With optB88-vdW+U, we obtain for Fe substituting for Ru in Ba3CaRu2O9 (P-3m1) (25% Fe) (remark: doubtful: a missing or small moment may come from starting with too little spin, or none) a near-Fermi-level density of states (DOS, window half-width ≈ 0.4 eV) of 0.649 states/eV per atom, a spin polarization near EF of 13.33 %, a total spin moment per cell of 3.351 μB and a maximum atom-resolved spin moment of 2.899 μB.
Calculations on a neutral Ta monovacancy in Ta6GaSb (Pm-3) (32-atom cell, chemical potentials of the pure elements) with r2SCAN+SOC (remark: doubtful: it includes the strain energy of another functional's geometry) yield an E_f of 2.09 eV.